Calculated properties

Pb4SnTe5 (C2/m)
functional: PBEsol
theoretical band-gap energy: 0.44 eV
measured: Pb0.8Sn0.2Te (alloy, Fm-3m): band gap 0.21 eV (300 K, p-type, electrolyte contact, near-surface region, capacitance-voltage extrapolation)

AlIn2P2Sb (Imm2)
functional: PBE
hole eff. mass (directional harmonic avg.): 0.112 m_0

SnCdZn4O6 (Cm)
functional: PBE
average volume per atom: 13.9 A^3/atom

alpha-quartz O2Si (P3_121), under biaxial strain of +2.25% in the (0001) plane, other dimensions fixed
functional: Tersoff (force field)
E_strained − E_unstrained: 6.994 meV atom⁻¹
average of the two in-plane principal stresses (tension taken as positive): 3.594 GPa

Al3O6Y (Pm)
functional: rSCAN
electron effective mass: 0.75 m_0

AsHf2PRu2 (P-6), (0001) biaxial strain, ε = +2%
functional: LDA
average volume per atom: 15.3 A^3/atom

NbO4Sc (P-4m2)
functional: PBEsol
density: 5.370 g/cm³
mean nearest-neighbour distance: 2.003 Å
unit-cell parameter a: 3.480 Å
lattice parameter c: 5.155 Å
⟨d⟩ from the Sc site to its 4 NNs: 2.040 Å

MoS3SeW (P3m1)
functional: rev-vdW-DF2
unit-cell parameter a: 3.200 Å
lattice parameter c: 12.54 Å
density: 6.793 g/cm³
mean nearest-neighbour distance: 2.435 Å